Simulation summary

Calculations on the (20-1) facet of monoclinic Cu₈Mg₄Ge₄Te₁₅Cl (space group Cm, No. 8) with DFT (PBEsol) yield a surface energy of 0.33 J/m².

Calculations on the (001) surface of Co7Ge (space group Pmm2) with r2SCAN meta-GGA yield a surface energy of 1.86 J/m².

With HSE06 hybrid DFT, we obtain for tetragonal Cd₂GeSe₄ (space group I-4, No. 82) a calculated least direct gap of 1.91 eV and a calculated band gap with spin-orbit coupling of 1.78 eV.

With r2SCAN meta-GGA, we obtain for trigonal NaNb₆Se₈ (space group P-3, No. 147) a bulk modulus of 84 GPa.